Computed values

crystal & functional & interfacial distance [angstrom] \\
\hline
Sn(100)/YAlO$_{3}$(010) & r2SCAN+rVV10 & 2.86 \\
Sb(0001) on SiO2(0001) (quartz structure) & r2SCAN+rVV10 & 3.38 \\